First-principles data

Compound  Space group  System  Theory  Remark  Result
orthorhombic Ti₅Te  Cmmm  neutral Vac_Ti (site 3 of 3), supercell of 36 atoms  HSE06  -  density of states within about 0.4 eV of the Fermi level 0.778 states/eV per atom
rhombohedral Nb₂VWC₃  R3m  neutral Va_C (site 3 of 3), supercell of 28 atoms  r²SCAN  -  density of states within about 0.4 eV of the Fermi level 0.566 states/eV per atom
CrB-type NbB  Cmcm  Ga substituting for B, 1 in 14  r2SCAN+SOC  -  density of states within about 0.4 eV of the Fermi level 0.236 states/eV per atom
Sr2ZnGa2  C2/m  neutral Zn-on-Ga antisite (4-fold site), 30-atom cell  HSE06  -  density of states within about 0.4 eV of the Fermi level 0.488 states/eV per atom
orthorhombic Sc₅Si₂Te  Fmmm  I_Te, site fraction 1/4  PBEsol  -  density of states within about 0.4 eV of the Fermi level 1.251 states/eV per atom
L12 FePd₃  -  Ni_Fe, Ni doping level: 25%  r²SCAN  -  density of states within about 0.4 eV of the Fermi level 0.816 states/eV per atom; spin polarisation near the Fermi level -50.56 %; net spin moment of the cell 15.25 μB; largest spin moment on one atom 3.566 μB
triclinic WAl₄  P1  Cu_Al (site 5 of 7), site fraction 1/24  r2SCAN+rVV10  -  density of states within about 0.4 eV of the Fermi level 0.306 states/eV per atom
Sc6Sb5Se  C2/m  -  SOGGA  -  density of states within about 0.4 eV of the Fermi level 0.289 states/eV per atom
monoclinic AgCu₇  P2/m  -  PBEsol  -  density of states within about 0.4 eV of the Fermi level 0.296 states/eV per atom
rhombohedral Y₂Ir₃Ga  R3̄m  -  HSE06  -  density of states within about 0.4 eV of the Fermi level 0.463 states/eV per atom
monoclinic NbSnTe₃Se  Pm  -  r2SCAN+D3(BJ)  -  density of states within about 0.4 eV of the Fermi level 0.392 states/eV per atom
hexagonal Ni₃N  -  Sn_Ni, site fraction 1/18  HSE06  -  density of states within about 0.4 eV of the Fermi level 0.273 states/eV per atom
NbS  P3m1  -  HISS  -  density of states within about 0.4 eV of the Fermi level 0.482 states/eV per atom
tetragonal YRu₄P₂  P4₂/mnm  Fe_Ru, site fraction 1/16  HSE12  -  density of states within about 0.4 eV of the Fermi level 0.343 states/eV per atom; spin polarisation near the Fermi level -5.52 %; net spin moment of the cell 6.521 μB; largest spin moment on one atom 3.509 μB
cubic Pt₇Cu  Fm3̄m  Pb_Pt (next to 2 Cu and 10 Pt), Pb doping level: 14.3%  AM05  -  density of states within about 0.4 eV of the Fermi level 0.727 states/eV per atom
Y2Au3Zn4Al  C222  Cd substituting for Au (8-fold site), 1 in 9  HISS  -  density of states within about 0.4 eV of the Fermi level 0.372 states/eV per atom
tetragonal Ir₃NiSi₂  P4̄m2  Ge_Si, site fraction 1/8  r2SCAN+SOC  -  density of states within about 0.4 eV of the Fermi level 0.592 states/eV per atom
AgAl  Fmm2  Cu substituting for Ag (site 2 of 4), 1 in 12  HISS  -  density of states within about 0.4 eV of the Fermi level 0.296 states/eV per atom
Ga2AlN2As  Pm  -  mTASK  -  density of states within about 0.4 eV of the Fermi level 0.050 states/eV per atom
orthorhombic IrCo₂Ni₃Si₆  Pmm2  neutral Vac_Ir, supercell of 48 atoms  PBEsol  -  density of states within about 0.4 eV of the Fermi level 0.379 states/eV per atom; spin polarisation near the Fermi level -13.32 %; net spin moment of the cell 2.751 μB; largest spin moment on one atom 0.376 μB
HfSeTe  C2/m  -  HSE06+D3(BJ)  doubtful: the average over energy may be far from the value at the Fermi level itself, and can even change the other way  density of states within about 0.4 eV of the Fermi level 0.048 states/eV per atom
orthorhombic Ti₄BN₂  Cmcm  neutral Vac_B, supercell of 42 atoms  HSEsol  -  density of states within about 0.4 eV of the Fermi level 0.325 states/eV per atom
HfTaAl4  F-43m  neutral Hf vacancy, 48-atom cell  HSEsol  -  density of states within about 0.4 eV of the Fermi level 0.311 states/eV per atom
orthorhombic InAu₂Bi  Pmmn  Pb_In, site fraction 1/8  PBEsol  -  density of states within about 0.4 eV of the Fermi level 0.390 states/eV per atom
monoclinic FePt₃Ni₈  P2/m  -  r²SCAN  -  density of states within about 0.4 eV of the Fermi level 0.970 states/eV per atom; spin polarisation near the Fermi level -66.49 %; largest spin moment on one atom 3.305 μB
monoclinic HfZr₂NbZn₈  Cm  -  r2SCAN+rVV10  -  density of states within about 0.4 eV of the Fermi level 0.856 states/eV per atom
monoclinic VPd₆Cu₅  C2/m  Pt_Cu (site 3 of 3), site fraction 1/15  HSE06  -  density of states within about 0.4 eV of the Fermi level 0.379 states/eV per atom
orthorhombic TiFeSi  Pnma  neutral Vac_Si, supercell of 24 atoms  HSEsol  -  density of states within about 0.4 eV of the Fermi level 0.300 states/eV per atom
L21 NbRu₂Al  -  Si_Al, site fraction 1/8  HSE06  -  density of states within about 0.4 eV of the Fermi level 0.180 states/eV per atom
rhombohedral Al₄Hf₂ZrC₆  R3m  -  vdW-DF-cx  -  density of states within about 0.4 eV of the Fermi level 0.136 states/eV per atom
tetragonal Sr₂Pd₃AuGa₄  P4̄m2  -  MVS  -  density of states within about 0.4 eV of the Fermi level 0.483 states/eV per atom
triclinic Ti₆Cr₂C₃N₅  P1  neutral Vac_C (site 1 of 3), supercell of 32 atoms  HSE06  -  density of states within about 0.4 eV of the Fermi level 0.218 states/eV per atom; spin polarisation near the Fermi level -16.69 %; net spin moment of the cell 9.461 μB; largest spin moment on one atom 2.729 μB